Simulation summary

Boltzmann equation in the hybrid HSE06 run on rhombohedral perovskite AlLaO3, temperature: 600 finished: orientationally averaged κph at T = 600 K from the BTE with HSE06 force constants = 5.08 W/m·K, smallest eigenvalue of κ_lat (HSE06, phonon BTE, T = 600 K) = 4.72 W/m·K, ratio of largest to smallest principal lattice thermal conductivity at 600 K from the phonon Boltzmann equation at the HSE06 level = 1.23, HSE06-BTE average phonon linewidth normalized by frequency at 600 K = 4.90 %, proportion of lattice thermal conductivity due to interband phonon tunnelling at 600 K (Boltzmann transport, HSE06) = 19.00 %